Simulation summary

crystal  space group  functional  remark  ΔHf [eV/atom]
Cs2Cu2ZrTe4  C2  SG4  doubtful: it includes the strain energy of another functional's geometry  -0.58
lead cadmium tin telluride (Pb₂CdSnTe₄)  R3m  AM05  doubtful: it includes the strain energy of another functional's geometry  -0.33
hafnium tungsten selenide (HfWSe₄)  P2/m  LDA  doubtful: it includes the strain energy of another functional's geometry  -0.75
GeSi₇C₂  Cm  PET-OMat-S (machine-learned potential)  -  0.23
titanium niobium telluride (TiNbTe)  P4/nmm  HSE06+D3(BJ)  doubtful: it includes the strain energy of another functional's geometry  -0.52
zirconium aluminum phosphide (Zr₃AlP)  Cmcm  PET-MAD-S 1.6 (machine-learned potential)  -  -0.86
calcium yttrium ruthenium oxide (Ca₂YRuO₆)  C2/m  SevenNet-0 (machine-learned potential)  not the ground state  -2.45
Sc-Ag-Ni-Cd compound Sc₄AgNi₂Cd  R-3m  HSE06  -  -0.32
CsRbNiCl5  Imm2  PET-OMat-S (machine-learned potential)  -  -1.46
Bi₂Si₂O₇  C2/m  LDA  doubtful: it includes the strain energy of another functional's geometry  -2.35
RhSeBr  P3m1  RPA@r2SCAN  -  -0.56
strontium calcium tungsten nitride (SrCa₂WN₄)  Pmn2₁  PBEsol  -  -1.11